1. Bi2Cu4Sb2O4S5 [I4/mmm], (001) surface: r2SCAN+rVV10 surface energy 0.22 J/m²
2. Ta3Ir4Al2Sb3 (110) [Fmm2]: r2SCAN+rVV10 (remark: perhaps lowered by a distortion) surface energy 2.35 J/m²
3. Sc2Fe3Al (10-10) [P63/mmc]: r2SCAN surface energy 1.87 J/m²
4. Sc3GeN2 (10-12) [P63/mmc]: r2SCAN surface energy 1.75 J/m²
5. Ta4CN3 (102) [Fmm2]: r2SCAN surface energy 3.10 J/m²
6. KPa2ZrP4 (0001) [R-3m], same facet, different termination: r2SCAN surface energy 0.83 J/m²
7. CsKNa2Li12Si4O16 (001) [I4/m]: r2SCAN surface energy 0.72 J/m²
8. KBa4Sr3Bi3Te3 [R3], (10-10) surface: r2SCAN+rVV10 surface energy 0.59 J/m²
9. CaSi2S5 (111) [C2/m]: r2SCAN (remark: perhaps lowered by a distortion) surface energy 0.13 J/m²
10. SrNd2Os3Si9 (100) [Cm]: r2SCAN surface energy 1.35 J/m²
11. HfTaOs2 (110) [Fm-3m]: r2SCAN+rVV10 surface energy 2.39 J/m²
12. Ni2GaSi3 (111) [C2221], non-spin-polarized: r2SCAN surface energy 1.43 J/m²
13. AuSb16F47 (110) [Cm]: r2SCAN+rVV10 surface energy 0.35 J/m²
14. CoZn3 (110) [Pm-3m]: r2SCAN+rVV10 surface energy 1.82 J/m²
15. beta-molybdenum monoboride (010) [Cmcm]: r2SCAN surface energy 2.80 J/m²
16. Ca3Cu2Al2O5S2 (103) [I4/mmm]: r2SCAN surface energy 1.03 J/m²